Calculated properties

Compound; Space group; Case; Theory; Remark; Result
methylated amorphous SiO2 (a model of SiOCH), with 2.8 Si-CH3 and 1.4 OH per nm²; -; PCl3 adsorbed, 1.45 nm² cell; r2SCAN+rVV10; "one patch of a glass that a learned potential made; the slab may have a lower form"; "shortest distance from the molecule's Cl to the surface's H 2.62 Å; net Bader charge of the adsorbed molecule 0.02 e"
amorphous InGaZnO4; -; "In atom (bonded to 5 O; 3.99 Å from the defect) at an O vacancy (charge 0; the missing O was bonded to 2 In and 1 Zn; nearest metals Zn at 1.7 Å, In at 1.8 Å, In at 2.2 Å, Zn at 2.7 Å and Zn at 3.1 Å)"; HSE06 on r2SCAN geometries; "such values missed their lab check, which had only other elements; a learned potential made the glass"; quadrupole coupling C_Q of ¹¹⁵In 340 MHz
the reaction ZnCl* → Zn* + Cl* on Cu(111); -; -; rev-vdW-DF2; this method missed its lab check; activation barrier from the adsorbed reactant 0.24 eV
a shorted capacitor of polar (Pca21) HfO2 (001) between Ti-ended TiN(111) electrodes; -; 6 cation planes thick, rock-salt TiN strained to fit the film, abrupt single-domain model, polarization counted from cubic fluorite; r2SCAN+rVV10; not checked against measurements; mean out-of-plane polar cation-anion offset in the bulk 0.29 Å
gas-phase reaction CoCl2(OH2) → CoCl2 + H2O; -; -; a collision-limit estimate on ωB97M-V//PBE0-D3(BJ); not checked against measurements; "log10 of an upper bound on the high-pressure rate constant in s⁻¹ (200 °C) 8.5; log10 of an upper bound on the high-pressure rate constant in s⁻¹ (300 °C) 9.8; log10 of an upper bound on the high-pressure rate constant in s⁻¹ (400 °C) 10.6"
a-Ga2O3; -; "O atom (neighbours Ga at 1.88 Å (which has 5 O), Ga at 1.94 Å (5 O), Ga at 2.00 Å (4 O), Ga at 2.22 Å (5 O); 2.22 Å from the defect) at an O vacancy (charge +1; the missing O was bonded to 3 Ga; nearest metals Ga at 1.7 Å, Ga at 1.9 Å, Ga at 2.4 Å, Ga at 3.3 Å and Ga at 3.6 Å)"; LAK on r2SCAN geometries; "a learned potential made the glass; this form is never the stable one in HSE06"; "net s spin on the atom (in its PAW sphere) 0.009 electrons; net p spin on the atom (in its PAW sphere) 0.053 electrons"
molecular H2 at an interstitial site in a-Ga-Zn-O (Ga:Zn atomic ratio 1:2); -; averaged over sites bordering voids; r2SCAN; "a learned potential made the glass; not checked against measurements"; "lowest single-hop barrier (charge 0, from H2 to one H on metal and a hydroxyl) 0.46 eV; lowest single-hop barrier (charge 0, H2 moves to another place) 0.86 eV"
Al2O3 on In0.5Ga0.5As(001) with As termination; -; model's 24 Ga atoms bonded to four As in the In0.5Ga0.5As in a stack; PBEsol on HSE06 geometries; "atoms' shifts narrowly missed their lab check; one small model of the interface; the alloy is an ordered stand-in"; "mean initial-state Ga 2p binding-energy shift (relative to the mean line inside the In0.5Ga0.5As) -0.01 eV; lowest initial-state Ga 2p binding-energy shift (relative to the mean line inside the In0.5Ga0.5As) -0.34 eV; highest initial-state Ga 2p binding-energy shift (relative to the mean line inside the In0.5Ga0.5As) 0.26 eV"
wolfram; Im-3m; sheared along [11-1] on (123), cell otherwise free to relax; r2SCAN; this method missed its lab check; "ideal shear strength (first peak of the true stress) 21.5 GPa; ratio of the ideal strength to the shear modulus 0.124"
CH2CH* → CH2* + CH* step on the Ni/Si-terminated NiSi(010) slab (bulk axes ordered b < a < c); -; -; harmonic transition-state theory on r2SCAN+rVV10//rev-vdW-DF2; "the same calculation in rev-vdW-DF2 missed its lab check on barriers; the surface itself rearranges; the barrier may be too low, as DFT didn't follow the whole path"; "log10 of the forward rate constant in s⁻¹ (200 °C) -1.7; log10 of the forward rate constant in s⁻¹ (300 °C) 0.9; log10 of the forward rate constant in s⁻¹ (400 °C) 2.7; log10 of the backward rate constant in s⁻¹ (300 °C, per site at unit coverages) -2.7"
gaseous Sb(OH)2; -; name: dihydroxoantimony; r2SCAN-D4//ωB97X-D3(BJ); not checked against measurements; "vertical ionization energy 7.91 eV; adiabatic ionization energy 7.42 eV; vertical electron affinity 0.67 eV; adiabatic electron affinity 0.96 eV; anion vertical detachment energy 1.11 eV"
bare Mo(110) slab; -; "MoCl5 adsorbed on a full inhibitor layer of pentanenitrile (bound by BuCN → C5H8N* + ½ H2; 2.6 per nm²), less one molecule per cell,, 10 Pa gas pressure, 1.54 nm² cell"; transition-state theory on r2SCAN+rVV10; "not checked against measurements; with estimated vibrations"; log10 of the equilibrium fractional coverage by the intact molecule, ignoring reactions (400 °C) 0.0
O-deficient orthorhombic Pca2_1 HfO2 with uncompensated vacancies on 1.56% of the O sites; -; (001) film at +2% biaxial strain, Hf32O63 cell, uniform polarization reversal with the polar and spacer layers swapping roles; r2SCAN+rVV10; -; "volume per cation site (at the transition state) 34.21 Å³; calculated band gap (at the transition state) 1.91 eV"
magnesium monoxide; Fm-3m; Ge-on-Mg substitution, q = +2, defect density 1×10²⁰ cm⁻³, without phonon-carrier scattering; r2SCAN + T-matrix and Boltzmann transport; "this method missed its lab check on dopants that give free carriers; the defect's scattering is probably a little low"; lattice thermal conductivity at 300 K (with only the defect's force-constant change) 46.5 W/(m K)
elemental ruthenium; Fm-3m; (111) intrinsic stacking fault, compressed by 3% perpendicular to the plane, with the work term for that constant stress included; r2SCAN; not checked against measurements; fault energy -829 mJ/m²
bare m-HfO2(-111) surface; -; "Cl atom (in Cl4Si2; bonded to Si; one of 2 alike) of reacted Si2Cl6 (split into Cl4Si2 (on Hf and O) and 2 × Cl (on Hf)), coverage 0.76 × 10¹⁴ cm⁻²"; PBEsol ΔSCF on r2SCAN+rVV10 geometries; "its lab check passed, but had no case like this; other products may be lower"; core-level Cl 2p3/2 binding energy (from the vacuum level of the adsorbate-free surface, calibrated to one measured line) 205.52 eV